Calculated properties

Al3Sc (Pm-3m), K migration by the vacancy mechanism, on Al's site, paired with a vacancy of Al; PBEsol on r²SCAN geometries (remark: not checked against measurements; activation energies built on it missed their lab check); 3D migration barrier: 1.73 eV; highest saddle-point energy for solute jumps, relative to the most stable solute–vacancy pair: 1.73 eV
La2Si2O7 glass, reaction Si-O + HF → Si-F + H-O of one molecule with one Si-O bond, at one 1.61 Å bond picked as typical, with the attacked Si bonded to 4 O, and the leaving O to 1 Si and 3 La at angles of 94°, 96° and 145° to the bond; transition-state theory on r²SCAN+rVV10 (remark: not checked against measurements; a learned potential made the glass; other bonds change too; may be several orders of magnitude too high; the search is unsure in glasses with a metal; rough, as the saddle's unstable mode wasn't resolved; the attacked bond doesn't fully break; no tunnelling or back reaction); base-10 logarithm of the per-bond reaction rate in s⁻¹ under equilibrium with the gas phase (p = 1 bar, T = 25 °C): -8.3
hydroxylated β-Ga2O3(010) bearing 5.8 terminal OH and 5.8 μ-OH per nm², band of the antisymmetric Ga-O stretch of OH bonded to two Ga (mixed with the Ga-O stretch of OH bonded to Ga; 8 modes per cell), 1.4 nm² cell; rev-vdW-DF2 (remark: such values missed their lab check in r2SCAN+rVV10; less sure, as it couples to atoms that were held); intensity-weighted mean harmonic frequency: 568 1/cm
Co in place of Al at the coincident-lattice interface between the Al-terminated (001) face of θ-CuAl2 and the N-terminated (0001) face of WC-type TaN, most stable site, one solute atom per 1.08 nm², matched at 3:15 surface cells, rotated by 15°, TaN strained by 0.1% and -3.7%; r²SCAN (remark: an idealized interface, with no sites tried inside the TaN); shortest Co–Al interatomic distance involving the solute: 2.44 Å; shortest Co–Cu interatomic distance involving the solute: 2.51 Å; atoms-in-molecules (AIM) charge of the Co solute atom: -1.68 e; magnetic moment of the Co solute (Hirshfeld): 0.88 μB; site volume of the Co solute from Voronoi tessellation: 14.0 Å^3